First-principles data

r2SCAN run on intermetallic ZnSc2Zr (P4/mmm, No. 123) finished: theoretical density = 4.824 g cm⁻³, average nearest-neighbor distance ⟨d_NN⟩ = 2.981 Å, length of lattice vector a = 3.237 Å, lattice constant c = 8.096 Å, Zn-site bond length averaged over the 12 nearest neighbours = 3.013 Å
PET-OMAD-S (machine-learned potential) run on silver gallium germanide (AgGa2Ge) (P4/mmm, No. 123) finished: V/N = 17.6 Å³/atom
r2SCAN run on ordered In0.2Al0.8P0.2As0.8 (Cm, No. 8) (remark: doubtful) finished: effective mass of electrons = 0.34 m₀
PBEsol run on KSbS2 (P-3m1) finished: effective mass of electrons = 0.22 m₀